Crystal & Functional & Energy change on exchange with a surface atom [eV] \\
\hline
individual W atom on the (100) surface of Ta & r2SCAN+rVV10 & 0.516 \\
individual ruthenium atom adsorbed on the (110) surface of copper under an equibiaxial compressive strain of 1.5% & r2SCAN+rVV10 & -0.176 \\